DFT results

We ran r²SCAN+rVV10 on triclinic Na₂NbSe₃ (P1̄) and found that its D_calc is 4.62 g/cm³, its E_hull (compound itself excluded from the hull) is 48 meV atom⁻¹ and its cohesive energy of the solid is 3.98 eV atom⁻¹.

We ran r2SCAN meta-GGA on orthorhombic Ni₄BiAs₃ (Cmcm) and found that its D_calc is 9.01 g/cm³, its E_hull (compound itself excluded from the hull) is 87 meV atom⁻¹, its cohesive energy of the solid is 3.87 eV atom⁻¹ and its DOS at EF is 0.54 per eV per atom.

When La2O3 (P42/mcm) (no spin) is calculated with r2SCAN meta-GGA, the D_calc is 5.59 g/cm³ and the cohesive energy of the solid is 6.78 eV atom⁻¹. As measured, La2O3 (P-3m1) has a cohesive energy of 6.98 eV per atom (atomization enthalpy at 298 K, from measured heats, thermochemical cycle). As measured, La2O3 (hexagonal, P-3m1) has a density of 6.51 g/cm³ (X-ray).

We ran r2SCAN meta-GGA on monoclinic SrZnAl₂S₅ (P2₁) and found that its D_calc is 2.98 g/cm³, its E_hull (compound itself excluded from the hull) is 57 meV atom⁻¹ and its cohesive energy of the solid is 4.29 eV atom⁻¹.

We ran r2SCAN meta-GGA on monoclinic CaSiO₂ (P2₁) and found that its D_calc is 2.83 g/cm³, its E_hull (compound itself excluded from the hull) is 73 meV atom⁻¹ and its cohesive energy of the solid is 5.95 eV atom⁻¹.

We ran r2SCAN meta-GGA on tetragonal MnAl₃ (P4₂/mnm) and found that its D_calc is 3.47 g/cm³, its E_hull (compound itself excluded from the hull) is 90 meV atom⁻¹, its cohesive energy of the solid is 3.63 eV atom⁻¹ and its DOS at EF is 0.10 per eV per atom. In the lab, MnAl3 (phase not stated) shows a density of 3.896 g/cm³ (X-ray).

We ran r2SCAN meta-GGA on monoclinic BaRh₂Ge₂As₄ (P2₁) and found that its D_calc is 6.66 g/cm³, its E_hull (compound itself excluded from the hull) is 83 meV atom⁻¹, its cohesive energy of the solid is 4.15 eV atom⁻¹ and its DOS at EF is 0.39 per eV per atom.

When tetragonal CuScSiS₄ (I4̄) is calculated with r2SCAN meta-GGA, the D_calc is 2.85 g/cm³, the E_hull (compound itself excluded from the hull) is 101 meV atom⁻¹ and the cohesive energy of the solid is 4.57 eV atom⁻¹.

When hexagonal BaOsO₃ (P6₃/mmc) is calculated with DFT (PBEsol), the D_calc is 9.31 g/cm³, the E_hull (compound itself excluded from the hull) is 68 meV atom⁻¹ and the DOS at EF is 0.49 per eV per atom.

We ran r²SCAN+rVV10 on orthorhombic ordered Bi₂Te₀.₅S₂.₅ (Cmc2₁) and found that its D_calc is 6.93 g/cm³, its E_hull (compound itself excluded from the hull) is 20 meV atom⁻¹ and its cohesive energy of the solid is 3.21 eV atom⁻¹.

When trigonal MgRh₂Sb₂ (P3m1) (spin-unpolarized) is calculated with r²SCAN+rVV10, the D_calc is 8.40 g/cm³, the cohesive energy of the solid is 4.32 eV atom⁻¹ and the DOS at EF is 0.402 per eV per atom.

When trigonal Sr₄MgAs₈O₂₄I₂ (P3̄) is calculated with r²SCAN+rVV10, the D_calc is 4.78 g/cm³ and the cohesive energy of the solid is 4.65 eV atom⁻¹.

When trigonal MgCr₃Te₆ (P3̄1m) is calculated with r2SCAN meta-GGA, the D_calc is 6.16 g/cm³, the E_hull (compound itself excluded from the hull) is 104 meV atom⁻¹, the cohesive energy of the solid is 3.03 eV atom⁻¹ and the DOS at EF is 0.40 per eV per atom.

When monoclinic LaHfSbO₅ (P2₁/c) is calculated with r²SCAN+rVV10, the D_calc is 7.59 g/cm³, the E_hull (compound itself excluded from the hull) is 104 meV atom⁻¹ and the cohesive energy of the solid is 6.54 eV atom⁻¹.

When monoclinic CuPdTe₃ (P2₁/m) is calculated with r²SCAN+rVV10, the D_calc is 7.62 g/cm³, the E_hull (compound itself excluded from the hull) is 11 meV atom⁻¹, the cohesive energy of the solid is 3.44 eV atom⁻¹ and the DOS at EF is 0.46 per eV per atom.

We ran r²SCAN+rVV10 on rhombohedral Ni₃GeS₅ (R3̄m) and found that its D_calc is 4.65 g/cm³, its E_hull (compound itself excluded from the hull) is 15 meV atom⁻¹ and its cohesive energy of the solid is 4.26 eV atom⁻¹.